Calculated properties

Formula & Space group & Method & Result \\
\hline
tetragonal F$_6$KNiRb$_2$ & I4/mmm, no. 139 & r2SCAN+U & avg. Bader charge (Rb) 0.91 e; avg. Bader charge (K) 0.89 e; avg. Bader charge (Ni) 1.74 e; avg. Bader charge (F) -0.74 e \\
orthorhombic Ca$_2$Ge$_3$ & Cmcm, no. 63 & r2SCAN & avg. Bader charge (Ca) 1.38 e; avg. Bader charge (Ge) -0.92 e \\
trigonal Cl$_6$HgPbSr & P$\bar{3}$1c, no. 163 & r2SCAN+rVV10 & avg. Bader charge (Sr) 1.64 e; avg. Bader charge (Pb) 1.37 e; avg. Bader charge (Hg) 0.97 e; avg. Bader charge (Cl) -0.66 e \\
triclinic C$_{12}$H$_{16}$N$_2$NiO$_8$ & P$\bar{1}$, no. 2 & r2SCAN+rVV10 & avg. Bader charge (N) -1.32 e; avg. Bader charge (H) 0.37 e; avg. Bader charge (Ni) 1.34 e; avg. Bader charge (C) 0.46 e; avg. Bader charge (O) -1.26 e \\